Computed values

According to r²SCAN+rVV10 on r²SCAN geometries, (0001) cleavage with Hf replacing Ru atoms at the fracture plane in hexagonal ruthenium metal (P6₃/mmc) (Γ_Hf = 3.95 nm⁻² (1 per 4 primitive 2D cells), cell charge q = 0, cleaved between atomic planes spaced by 2.13 Å) (remark: the same calculation in r2SCAN missed its lab check) has a change in the relaxed work of separation per Hf atom (its segregation energy from the crystal to the new surface, negative if it embrittles) of -0.71 eV and a relative change in the relaxed work of separation (from the pure crystal's) of -6.9 %.